At the MACE-MPA-0 (machine-learned potential) level, Sc4YN5 [R-3m] (remark: without LO-TO splitting) shows a highest optical phonon frequency at Γ of 628 cm^-1. At the SevenNet-l3i5 (machine-learned potential) level, Mn2SSe [P-6m2] (remark: doubtful: it relaxed to a cell whose proportions differ from the given one's by over 8%; without LO-TO splitting) shows a highest optical phonon frequency at Γ of 246 cm^-1.